LDA run on polar orthorhombic HfO₂ (space group Pca2_1) with 6.25% of the cations replaced by Y and 6.25% by P, zero stress, one Hf₂₈Y₂P₂O₆₄ SQS supercell, coherent switching path through the t-phase (remark: not checked against measurements; the tetragonal structure is distorted) finished: ΔEsw (switching barrier) = 28.0 meV per formula unit, energy offset of the reversed-polarization state from the starting state, without dopant migration = -20.8 meV per formula unit, spontaneous polarization Ps (half the switched charge along c) = 43.4 μC/cm2
r²SCAN+rVV10 run on hydroxyl-covered α-Al₂O₃(11̄02) bearing 4.1 bridging and 4.1 terminal OH per nm², C atom (bonded to H, N and C; one of 2 alike) of intact adsorbed pyridine, θ = 0.82 nm⁻² finished: internuclear distance of the carbon-hydrogen bond = 1.08 angstrom, internuclear distance of the carbon-nitrogen bond = 1.34 angstrom, bond distance R(C–C) = 1.39 angstrom, z − z(top heavy atom of the adsorbate-free surface) = 1.0 angstrom
r²SCAN+rVV10 run on clean InN(11-20), reaction GaCl3(g) → GaCl2* + Cl* (dissociative adsorption; GaCl2 goes to the In atom and Cl to the N atom) at two bonded surface atoms (bare In and bare N), 1.40 nm² cell (remark: not checked against measurements; other bonds change too) finished: ΔE_rxn from the separated reactants to the product = -1.92 eV
r²SCAN ΔSCF on r²SCAN+rVV10 geometries run on AlN(0001), with OH on three in four of the top Al atoms and H2O on the rest, N atom (in C8H26HfN4; bonded to 2 C and Hf; one of 2 alike) of reacted Hf(NMe2)4 (turned into C8H26HfN4 (with H2 from the slab, on O)), coverage 1.00 per nm² (remark: its lab check passed, but had no case like this; the slab has an unscreened polarization field; the surface is metastable, as it has a lower form; other products may be lower) finished: relaxation contribution to the N 1s chemical shift with respect to the substrate peak = 0.52 eV